When MgRuO₄ (110) (P2/c, #13) (outermost layer 4 O, subsurface Mg₂Ru₂) is calculated with r2SCAN meta-GGA, the half the trace of the surface stress tensor (tensile positive) is -0.3 N/m.
When GaAlSe₃ (010) (Cc, #9) (outermost layer a half layer of Ga₂Se₂, subsurface AlSe₂) is calculated with r2SCAN+rVV10, the half the trace of the surface stress tensor (tensile positive) is 0.2 N/m.
When BaLa₂ZnS₅ (102) (I4/mcm, #140) (outermost layer La, subsurface S) is calculated with r2SCAN meta-GGA, the half the trace of the surface stress tensor (tensile positive) is 0.3 N/m.
We ran r2SCAN+rVV10 on the (10-12) surface of cinnabar-type HgSe (P3221) (ending in Se over Hg) and found that its half the trace of the surface stress tensor (tensile positive) is 0.1 N/m.